First-principles data

Q: What does PET-OMat-S (machine-learned potential) give for Mn2Cu3Ni3 (space group P4mm)?
A: The GH is 65.58 GPa, the Young's modulus (Voigt–Reuss–Hill average) is 171.1 GPa, the elastic stiffness c11 is 198.8 GPa, the elastic stiffness c12 is 114.7 GPa, the elastic stiffness c13 is 124.3 GPa and the elastic stiffness c33 is 187.2 GPa.

Q: What does PET-OMat-S (machine-learned potential) give for Cs4HfGeCl12 (space group R-3m)?
A: The GH is 4.36 GPa, the Young's modulus (Voigt–Reuss–Hill average) is 11.24 GPa, the elastic stiffness c11 is 14.75 GPa, the elastic stiffness c12 is 5.87 GPa, the elastic stiffness c13 is 5.54 GPa and the elastic stiffness c33 is 16.17 GPa.

Task: estimate the SevenNet-0 (machine-learned potential) result for SrAgSCl (space group P4/nmm, tetragonal).
Answer: GH 8.00 GPa, Young's modulus (Voigt–Reuss–Hill average) 22.46 GPa, elastic stiffness c11 55.28 GPa, elastic stiffness c12 24.42 GPa, elastic stiffness c13 33.11 GPa and elastic stiffness c33 57.64 GPa

Q: What does MACE-MPA-0 (machine-learned potential) give for TaWCo6 (space group P-6m2, hexagonal)?
A: The GH is 110.0 GPa, the Young's modulus (Voigt–Reuss–Hill average) is 286.9 GPa, the elastic stiffness c11 is 407.0 GPa, the elastic stiffness c12 is 170.5 GPa, the elastic stiffness c13 is 151.6 GPa and the elastic stiffness c33 is 437.8 GPa.

Task: estimate the PBEsol result for Mg4SnSiO8 (space group P3m1, trigonal).
Answer: GH 40.16 GPa, Young's modulus (Voigt–Reuss–Hill average) 107.3 GPa, elastic stiffness c11 149.8 GPa, elastic stiffness c12 78.98 GPa and elastic stiffness c13 62.46 GPa

Task: estimate the SevenNet-0 (machine-learned potential) result for LuPrSn6 (space group P4/mmm, tetragonal).
Answer: GH 5.64 GPa, Young's modulus (Voigt–Reuss–Hill average) 16.35 GPa, elastic stiffness c11 57.71 GPa, elastic stiffness c12 56.80 GPa, elastic stiffness c13 51.32 GPa and elastic stiffness c33 63.00 GPa

Task: estimate the MACE-MPA-0 (machine-learned potential) result for InGaScAs3 (space group I4mm, tetragonal).
Answer: GH 30.96 GPa, Young's modulus (Voigt–Reuss–Hill average) 78.36 GPa, elastic stiffness c11 117.1 GPa, elastic stiffness c12 60.15 GPa, elastic stiffness c13 19.69 GPa and elastic stiffness c33 86.70 GPa

Q: What does PET-OMat-S (machine-learned potential) give for ZrNbCN (space group Pmm2, orthorhombic)?
A: The GH is 99.75 GPa, the Young's modulus (Voigt–Reuss–Hill average) is 260.5 GPa, the Poisson's ratio (Voigt–Reuss–Hill average) is 0.306, the aggregate compressional wave velocity VP is 7.062 km/s, the speed of sound (shear waves, polycrystal) is 3.735 km/s and the elastic Debye temperature θD is 540.0 K.

Q: What does rigid-ion Morse (force field) give for SnSiO4 (space group P21) (remark: doubtful: it relaxed to a cell whose proportions differ from the given one's by over 8%)?
A: The GH is 30.16 GPa, the Young's modulus (Voigt–Reuss–Hill average) is 62.69 GPa, the Poisson's ratio (Voigt–Reuss–Hill average) is 0.039, the aggregate compressional wave velocity VP is 3.955 km/s, the speed of sound (shear waves, polycrystal) is 2.739 km/s and the elastic Debye temperature θD is 363.6 K.

Q: What does PET-OMat-S (machine-learned potential) give for Al3Ta3As8 (space group P-6, hexagonal)?
A: The GH is 8.13 GPa, the Young's modulus (Voigt–Reuss–Hill average) is 22.31 GPa, the elastic stiffness c11 is 57.57 GPa, the elastic stiffness c12 is 22.75 GPa, the elastic stiffness c13 is 17.47 GPa and the elastic stiffness c33 is 37.74 GPa.

Task: estimate the AM05 result for wurtzite CdTe (space group P63mc).
Answer: GH 12.55 GPa, Young's modulus (Voigt–Reuss–Hill average) 33.73 GPa, elastic stiffness c11 54.85 GPa, elastic stiffness c12 29.67 GPa and elastic stiffness c13 23.79 GPa
Experiment gives CdTe (F-43m) a shear modulus of 14 GPa (polycrystal, 298 K) and a Young's modulus of 37.3 GPa.

Q: What does PET-OMat-S (machine-learned potential) give for ThRu3Si2 (space group P6/mmm, hexagonal)?
A: The GH is 102.5 GPa, the Young's modulus (Voigt–Reuss–Hill average) is 261.6 GPa, the elastic stiffness c11 is 326.9 GPa, the elastic stiffness c12 is 107.9 GPa, the elastic stiffness c13 is 137.5 GPa and the elastic stiffness c33 is 329.4 GPa.

Q: What does EAM (force field) give for MoCoAl10 (space group R-3) (remark: doubtful: it relaxed to a cell whose proportions differ from the given one's by over 8%)?
A: The GH is 28.44 GPa, the Young's modulus (Voigt–Reuss–Hill average) is 75.95 GPa, the elastic stiffness c11 is 131.5 GPa, the elastic stiffness c12 is 65.12 GPa, the elastic stiffness c13 is 48.76 GPa and the elastic stiffness c33 is 110.5 GPa.

Task: estimate the SevenNet-l3i5 (machine-learned potential) result for KRbFe4As4 (space group Cmmm, orthorhombic).
Answer: GH 21.88 GPa and Young's modulus (Voigt–Reuss–Hill average) 57.03 GPa

Task: estimate the EAM (force field) result for Cu2PtNi (space group Cmmm, orthorhombic).
Answer: GH 60.76 GPa, Young's modulus (Voigt–Reuss–Hill average) 163.6 GPa, Poisson's ratio (Voigt–Reuss–Hill average) 0.346, aggregate compressional wave velocity VP 4.379 km/s, speed of sound (shear waves, polycrystal) 2.123 km/s and elastic Debye temperature θD 312.6 K

Task: estimate the LDA result for CuAu-type InGaP2.
Answer: GH 41.94 GPa, Young's modulus (Voigt–Reuss–Hill average) 107.4 GPa, elastic stiffness c11 144.9 GPa, elastic stiffness c12 35.53 GPa and elastic stiffness c13 62.57 GPa

Task: estimate the PET-OMAD-S (machine-learned potential) result for MgHg3S2Se2 (space group Cm).
Answer: GH 14.00 GPa and Young's modulus (Voigt–Reuss–Hill average) 38.57 GPa

Task: estimate the MACE-MPA-0 (machine-learned potential) result for MgHgO2 (space group Amm2, orthorhombic).
Answer: GH 32.51 GPa and Young's modulus (Voigt–Reuss–Hill average) 86.74 GPa

Q: What does SevenNet-0 (machine-learned potential) give for CoCu (space group P-6m2, hexagonal)?
A: The GH is 48.11 GPa, the Young's modulus (Voigt–Reuss–Hill average) is 129.8 GPa, the elastic stiffness c11 is 226.9 GPa, the elastic stiffness c12 is 132.0 GPa, the elastic stiffness c13 is 85.81 GPa and the elastic stiffness c33 is 231.3 GPa.

Q: What does PBEsol give for cubic diamond (carbon)?
A: The GH is 526.0 GPa, the Young's modulus (Voigt–Reuss–Hill average) is 1136 GPa, the relative energy vs. the R-3 polymorph is -796.0 meV atom⁻¹, the Poisson's ratio (Voigt–Reuss–Hill average) is 0.080 and the HV (empirical estimate) is 79.43 GPa.
Experimentally, it has a shear modulus of 535 GPa (diamond, Voigt-Reuss-Hill average), a Young's modulus of 1141 GPa (diamond, indenter tip), a Poisson's ratio of 0.069 (diamond, CVD diamond) and a Knoop hardness of 103 GPa (diamond).

Q: What does LDA give for SiC (space group P-6m2)?
A: The GH is 170.0 GPa, the Young's modulus (Voigt–Reuss–Hill average) is 400.4 GPa, the elastic stiffness c11 is 499.7 GPa, the elastic stiffness c12 is 89.02 GPa and the elastic stiffness c13 is 31.67 GPa.
Experiment gives SiC (6H, P63mc) a Young's modulus of 450 GPa (approximate value). Experiment gives SiC (phase not stated) a shear modulus of 170 GPa (ceramic, sintered plate, average of nine points, ultrasonic pulse-echo).

Q: What does SevenNet-l3i5 (machine-learned potential) give for TaMoN2 (space group P3m1, trigonal)?
A: The GH is 119.3 GPa, the Young's modulus (Voigt–Reuss–Hill average) is 316.4 GPa, the elastic stiffness c11 is 441.0 GPa, the elastic stiffness c12 is 223.7 GPa, the elastic stiffness c13 is 183.5 GPa and the elastic stiffness c33 is 692.8 GPa.

Q: What does SevenNet-l3i5 (machine-learned potential) give for V2N (divanadium nitride) (space group I4_1/amd, tetragonal)?
A: The GH is 105.1 GPa, the Young's modulus (Voigt–Reuss–Hill average) is 278.8 GPa, the elastic stiffness c11 is 541.9 GPa, the elastic stiffness c12 is 189.9 GPa, the elastic stiffness c13 is 187.2 GPa and the elastic stiffness c33 is 301.6 GPa.

Task: estimate the MACE-MPA-0 (machine-learned potential) result for MgZn4O5 (space group R3m, rhombohedral).
Answer: GH 43.23 GPa, Young's modulus (Voigt–Reuss–Hill average) 116.5 GPa, elastic stiffness c11 202.6 GPa, elastic stiffness c12 97.63 GPa, elastic stiffness c13 81.87 GPa and elastic stiffness c33 214.8 GPa